DFT-r2SCAN predicts that InSnF₅ (Immm, no. 71) (-0.75% equibiaxial strain in (001)) has a volume of 20.3 Å³ per atom.
PET-OMat-S (machine-learned potential) gives TiNi₆Cd (P4/mmm, no. 123) a volume of 12.3 Å³ per atom.
DFT-r2SCAN predicts that SnS₂ (Fd-3m, no. 227) has a volume of 23.7 Å³ per atom.
rev-vdW-DF2 predicts that MgBi₂O₆ (P-31m, no. 162) has a volume of 13.2 Å³ per atom.
DFT (LDA) predicts that InGa4BAs6 (P3m1) has a volume of 21.6 Å³ per atom.
DFT-r2SCAN gives Ba₂SrCdS₄ (P2/m, no. 10) a volume of 28.2 Å³ per atom.
MACE-MPA-0 (machine-learned potential) gives Na₂PbHgCl₆ (R3, no. 146) (uniaxial [1-100] strain of -0.75%) a volume of 28.1 Å³ per atom.
PET-OMat-S (machine-learned potential) gives Pd₆Te₃Se (R3, no. 146) a volume of 21.3 Å³ per atom.
DFT-PBEsol predicts that CdZn₃O₄ (P-4m2, no. 115) (uniaxial [001] strain of -1%) has a volume of 12.7 Å³ per atom.
PET-OMat-S (machine-learned potential) gives Ba2ErPO6 (Fm-3m) a volume of 13.1 Å³ per atom.
DFT (LDA) predicts that HgZn4Se3Te2 (Imm2) has a volume of 25.1 Å³ per atom.
PET-MAD-S 1.6 (machine-learned potential) predicts that Ag2LuGaSe2Te2 (C2) has a volume of 29.8 Å³ per atom.
DFT (LDA) predicts that SnSi3 (P-6m2) has a volume of 22.7 Å³ per atom.
DFT-HSE06 gives Be₂GeTiP₄ (I-4, no. 82) a volume of 18.0 Å³ per atom.
AM05 gives Zr4CN3 (Cmmm) a volume of 12.0 Å³ per atom.
DFT-r2SCAN predicts that FeNi₅ (Cmmm, no. 65) has a volume of 10.7 Å³ per atom.